Calculations on a (11-20)-oriented SnGe2SeTe2 surface in P3m1 (slab thickness = 6.4 Å) with rSCAN (remark: doubtful: the cell's symmetry or starting geometry may have kept it from a lower structure) yield an E_vac − E_CBM of 4.3 eV.
With r2SCAN+rVV10, we obtain for a two-dimensional structure of Ti2CTe2 in I4/mmm (2-layer) a DOS near EF (about ±0.2 eV) of 0.673 states/eV per atom.
Calculations on Al substituting for Zn in SnZnSe2 in R3m (25% Al) with PBE+D3(BJ) yield a lattice parameter a of 3.937 Å, a unit-cell parameter c of 23.78 Å, a doped-site bond distance d_avg, averaged over the 3 nearest neighbours of 2.388 Å and a volume change per atom of -0.492 %.
Calculations on the (0001) surface of Au2Cu in P-3m1 (13.4 Å film) with WC yield a DOS near EF (about ±0.2 eV) of 0.302 states/eV per atom.
Calculations on a neutral C vacancy (V_C) (next to 1 Si and 3 Ti) in TiSiC2 in R3m (28-atom supercell, referenced to the pure elements) with MACE-MPA-0 (machine-learned potential) yield a formation enthalpy of 0.6 eV.
With DFT (r2SCAN), we obtain for a (0 0 1)-oriented rutile tin dioxide surface in P42/mnm (slab thickness = 8.0 Å) (remark: doubtful: it includes the strain energy of another functional's geometry) a surface formation energy of 2.3 J m-2.
With DFT (PBEsol), we obtain for the (10-10) facet of Nb2C (diniobium carbide) in P-3m1 (slab thickness = 10.9 Å) an electron work function of 3.2 eV.
Calculations on CsGeBrCl2 in Cm with DFT (LDA) (remark: doubtful) yield a volume of 29 A^3/atom.
With BLYP, we obtain for a neutral Ta vacancy (V_Ta) in intermetallic TaNbRu6 in P4/mmm (32 atoms/cell) a DOS near EF (about ±0.4 eV) of 1.160 states/eV per atom.
With r2SCAN+D3(BJ), we obtain for a two-dimensional structure of HfTaS2Te2 in P2/m (2-layer) an electron work function of 4.7 eV.
With DFT (r2SCAN), we obtain for the (1 0 0) facet of magnesium mercury telluride (MgHg2Te3) in I-4m2 (slab thickness = 6.9 Å) an E_vac − E_CBM of 4.0 eV.
Calculations on a sheet of NbS2Cl2 in C2/m (2 layers) with hybrid DFT (HSE06) yield an E_vac − E_CBM of 3.7 eV.